Computed values

At the r2SCAN level, a neutral Pb vacancy in PbTi2O6 (space group C2/m) (Pb-rich) shows an E_f (unrelaxed) of 10.82 eV and a total moment difference (final − initial) of 2 Bohr magnetons. At the r2SCAN level, a neutral Hf vacancy in Hf3P2 (space group Pnma) (site 4c at 0.37 0.25 0.07, Hf-rich) shows an E_f (unrelaxed) of 2.44 eV. At the r2SCAN level, a neutral Fe vacancy in Fe4CoGa2 (space group R-3m) (site 6c at 0 0 0.43, Fe-rich) shows an E_f (unrelaxed) of 1.08 eV and a total moment difference (final − initial) of -1.6 Bohr magnetons. At the r2SCAN level, V_Ho^{0} in B7Ho3Re (space group Cmcm, No. 63) (4c site (0, 0.24, 0.25), under Ho-rich conditions) shows an E_f (unrelaxed) of 5.32 eV and a change in the non-4f part of the net moment of 0.0 Bohr magnetons. At the r2SCAN level, V_O^{0} in Bi2O2Se3Sr2 (space group C2/m, No. 12) (O-rich) shows an E_f (unrelaxed) of 4.25 eV and a total moment difference (final − initial) of 0.0 Bohr magnetons. At the r2SCAN+rVV10 level, a neutral S vacancy in Al4(P2S6)3 (space group C2) (site 4c at 0.08 0.02 0.76, S-rich) shows an E_f (unrelaxed) of 1.65 eV and a total moment difference (final − initial) of 0.0 Bohr magnetons. At the r2SCAN level, V_Ti^{0} in NRhTi3 (space group Cmcm, No. 63) (4c site (0, 0.05, 0.25), under Ti-rich conditions) shows an E_f (unrelaxed) of 4.16 eV and a total moment difference (final − initial) of 0.0 Bohr magnetons. At the r2SCAN level, V_Sr^{0} in O8Sr6Ta (space group Fm-3m, No. 225) (Sr-rich) shows an E_f (unrelaxed) of 1.93 eV and a total moment difference (final − initial) of -1.9 Bohr magnetons. At the r2SCAN level, V_Ru^{0} in MoRu3 (space group P-6m2, No. 187) (1b site (0, 0, 0.5), under Ru-rich conditions) shows an E_f (unrelaxed) of 2.81 eV and a total moment difference (final − initial) of 0.0 Bohr magnetons. At the r2SCAN level, V_Gd^{0} in CuGd2O4 (space group I4/mmm, No. 139) (Gd-rich) shows an E_f (unrelaxed) of 14.33 eV and a total moment difference (final − initial) of 6 Bohr magnetons. According to r2SCAN+rVV10, V_S^{0} in δ-GeS2 (space group I4_1/acd, No. 142) (32g (0.03, 0.01, 0.88), sulfur-rich growth) has an E_f (unrelaxed) of 2.07 eV and a total moment difference (final − initial) of 0.0 Bohr magnetons. According to r2SCAN, a neutral Pt vacancy in TaPt3 (space group Pmmn) (site 2b at 0.25 0.75 0.16, Pt-rich) has an E_f (unrelaxed) of 1.65 eV and a total moment difference (final − initial) of 0.0 Bohr magnetons. At the r2SCAN level, V_S^{0} in P2S8Zn3 (space group P-4n2, No. 118) (8i site at (0.03, 0.24, 0.37), S-rich conditions) shows an E_f (unrelaxed) of 1.95 eV and a total moment difference (final − initial) of 0.0 Bohr magnetons. At the r2SCAN level, a neutral Mg vacancy in MgCdSi2P4 (space group I-4) (Mg-rich) shows an E_f (unrelaxed) of 4.47 eV and a total moment difference (final − initial) of 2 Bohr magnetons. According to r2SCAN, a neutral O vacancy in La2Sn2O7 (space group Fd-3m) (site 48f at 0.42 0.12 0.12, O-rich) has an E_f (unrelaxed) of 5.23 eV and a total moment difference (final − initial) of 0.0 Bohr magnetons. According to r2SCAN+U, a neutral Ca vacancy in CaFeO3 (space group Pnma) (Ca-rich) has an E_f (unrelaxed) of 10.13 eV and a total moment difference (final − initial) of -2 Bohr magnetons. According to r2SCAN, V_B^{0} in B6Ni20Sc3 (space group Fm-3m, No. 225) (B-rich) has an E_f (unrelaxed) of 2.28 eV and a total moment difference (final − initial) of 0.0 Bohr magnetons. At the r2SCAN level, a neutral Ge vacancy in Ir3Ge7 (space group Im-3m) (site 12d at 0.25 0 0.5, Ge-rich) shows an E_f (unrelaxed) of 0.85 eV and a total moment difference (final − initial) of 0.0 Bohr magnetons. According to r2SCAN+rVV10, a neutral O vacancy in CuZrF6·4H2O (space group P21/c) (site 4e at 0.25 0.62 0.43, O-rich) has an E_f (unrelaxed) of 6.90 eV and a total moment difference (final − initial) of 0.0 Bohr magnetons. According to r2SCAN+rVV10, V_Te^{0} in In2SeTe (space group P-6m2, No. 187) (Te-rich) has an E_f (unrelaxed) of 2.59 eV and a total moment difference (final − initial) of 0.0 Bohr magnetons. According to r2SCAN, V_U^{0} in CoS3U (space group Pnma, No. 62) (U-rich) has an E_f (unrelaxed) of 7.27 eV and a total moment difference (final − initial) of -6 Bohr magnetons. According to r2SCAN+rVV10, V_N^{0} in C14H8Cu2N6O (space group C2/c, No. 15) (Wyckoff position 8f (0.13, 0.18, 0.13), in the N-rich limit) has an E_f (unrelaxed) of 5.09 eV and a total moment difference (final − initial) of 1 Bohr magnetons. According to r2SCAN+rVV10, V_Te^{0} in Sn5Te6 (space group R-3m, No. 166) (6c site (0, 0, 0.19), under Te-rich conditions) has an E_f (unrelaxed) of 1.46 eV. At the r2SCAN level, V_Pd^{0} in BCaNPd (space group P4/nmm, No. 129) (Pd-rich) shows an E_f (unrelaxed) of 2.14 eV and a total moment difference (final − initial) of 0.0 Bohr magnetons. At the r2SCAN+rVV10 level, a neutral Zn vacancy in HgZn3Se4 (space group Pmn21) (site 2a at 0 0.83 0.49, Zn-rich) shows an E_f (unrelaxed) of 3.70 eV. At the r2SCAN level, V_Ga^{0} in Ga3Ta5 (space group I4/mcm, No. 140) (under Ga-rich growth conditions, 4a site at x = 0, y = 0, z = 0.25) shows an E_f (unrelaxed) of 3.30 eV and a total moment difference (final − initial) of 0.0 Bohr magnetons. According to r2SCAN, a neutral Pd vacancy in Ba2CaPd3O6 (space group Fmmm) (site 16n at 0.16 0 0.15, Pd-rich) has an E_f (unrelaxed) of 3.14 eV. At the r2SCAN level, a neutral Bi vacancy in Bi4Ge3O12 (space group I-43d) (Bi-rich) shows an E_f (unrelaxed) of 9.45 eV and a total moment difference (final − initial) of 1 Bohr magnetons. According to r2SCAN, Vac_O^{0} in Cu11O26V6 (space group P-1, No. 2) (2i site at (0.27, 0.6, 0.28), O-rich conditions) has an E_f (unrelaxed) of 2.63 eV and a total moment difference (final − initial) of 0.0 Bohr magnetons. According to r2SCAN, Vac_V^{0} in CV2 (space group P-3m1, No. 164) (V-rich) has an E_f (unrelaxed) of 5.18 eV and a total moment difference (final − initial) of 0.0 Bohr magnetons. At the r2SCAN level, V_Zr^{0} in MoSi2-type PdZr2 (Zr-rich) shows an E_f (unrelaxed) of 3.20 eV. At the r2SCAN level, V_Ge^{0} in GePdTi (space group P-62m, No. 189) (under Ge-rich growth conditions, 1a site at x = 0, y = 0, z = 0) shows an E_f (unrelaxed) of 2.09 eV and a total moment difference (final − initial) of 0.0 Bohr magnetons.